Simulation summary

Na2SrMg(PO4)2 (C2/c, #15)
functional: r²SCAN
[101] hole mass: 3.5 m_e
hole mass along the b-axis: 6.7 m_e
hole effective mass at 21° from [10−1]: 23 m_e

Na3Nd2DySe6 (C2/m, #12)
functional: r²SCAN+rVV10
hole effective mass at 5° from the normal to the ab plane: 1.0 m_e
effective hole mass at right angles to that direction: 1.1 m_e